Simulation summary

Q: What does r²SCAN give for Y3Co8 in Im-3m, #229?
A: The E_f is -0.1 eV atom⁻¹.

Q: What does r²SCAN give for ZnNpF6 in Fm-3m, #225?
A: The E_f is -3.4 eV atom⁻¹.

Q: What does r²SCAN give for Pd9Zn2Sb in P4/mmm, #123?
A: The E_f is -0.3 eV atom⁻¹.

Task: estimate the r²SCAN result for Cr5N6 in P6_3/mcm, #193.
Answer: E_f -0.6 eV atom⁻¹

Task: estimate the r²SCAN+rVV10 result for PbCr4Se8 in R-3m, #166.
Answer: E_f -0.7 eV atom⁻¹

Task: estimate the r²SCAN result for RuRhCuSi in F-43m, #216.
Answer: E_f -0.4 eV atom⁻¹

Q: What does r²SCAN give for Pd4PtAg3 in C2/m, #12?
A: The E_f is 0.0 eV atom⁻¹.

Task: estimate the r²SCAN+rVV10 result for Na2MgPuCl8 in P2/m, #10.
Answer: E_f -2.1 eV atom⁻¹

Task: estimate the r²SCAN+rVV10 result for C2H6BF4N5 in P-1, #2.
Answer: E_f -1.1 eV atom⁻¹

Q: What does r²SCAN give for NbNi6Te2 in I4mm?
A: The E_f is -0.2 eV atom⁻¹.

Task: estimate the r²SCAN+rVV10 result for RbAgRuCl6 in C2, #5.
Answer: E_f -1.1 eV atom⁻¹

Q: What does r²SCAN give for Zr3Zn3Al in Imm2, #44?
A: The E_f is -0.4 eV atom⁻¹.

Q: What does r²SCAN give for ZrCu2 in Cmcm?
A: The E_f is -0.1 eV atom⁻¹.

Task: estimate the r²SCAN result for ThMgGe2 in I4/mmm, #139.
Answer: E_f -0.6 eV atom⁻¹

Q: What does r²SCAN give for RuO2F in Pnna, #52?
A: The E_f is -1.2 eV atom⁻¹.

Task: estimate the r²SCAN+U result for CaAc3Mn4O12 in Amm2, #38.
Answer: E_f -2.9 eV atom⁻¹

Q: What does r²SCAN give for Li7FeN4 in P2_1/m, #11?
A: The E_f is -0.5 eV atom⁻¹.

Q: What does r²SCAN+rVV10 give for Ba4NbAs4 in P4_2/nmc, #137?
A: The E_f is -1.2 eV atom⁻¹.

Q: What does r²SCAN give for HfRh2Cu in P4/mmm, #123?
A: The E_f is -0.7 eV atom⁻¹.

Q: What does r²SCAN+U+rVV10 give for C4H14N2O10Te2V2 in P-1, #2?
A: The E_f is -0.9 eV atom⁻¹.

Task: estimate the r²SCAN+rVV10 result for TlMnSbTe3 in P2_1/m, #11.
Answer: E_f -0.3 eV atom⁻¹

Q: What does r²SCAN give for WFeB2 in Amm2, #38?
A: The E_f is -0.3 eV atom⁻¹.

Task: estimate the r²SCAN result for Y2Zn2In in Cmmm, #65.
Answer: E_f -0.5 eV atom⁻¹

Q: What does r²SCAN give for Y6SbP4 in Cmcm, #63?
A: The E_f is -1.7 eV atom⁻¹.

Q: What does r²SCAN+U+rVV10 give for CuMn3Cl8 in C2/m, #12?
A: The E_f is -1.4 eV atom⁻¹.

Task: estimate the r²SCAN result for EuIrAl4Si2 in P4/mmm, #123.
Answer: E_f -0.7 eV atom⁻¹

Task: estimate the r²SCAN result for Li2SrOs2O7 in I4/mmm.
Answer: E_f -1.8 eV atom⁻¹

Q: What does r²SCAN give for K3Al2(AsO4)3 in Pna2_1, #33?
A: The E_f is -2.1 eV atom⁻¹.

Task: estimate the r²SCAN result for Ca2PdPt in Fm-3m, #225.
Answer: E_f -0.8 eV atom⁻¹

Task: estimate the r²SCAN result for K2PbGeO4 in Pmn2_1, #31.
Answer: E_f -1.7 eV atom⁻¹

Q: What does r²SCAN give for LaCeN2 in R-3m, #166?
A: The E_f is -1.6 eV atom⁻¹.

Task: estimate the r²SCAN result for V4Ru3Ir in Pmmm, #47.
Answer: E_f -0.3 eV atom⁻¹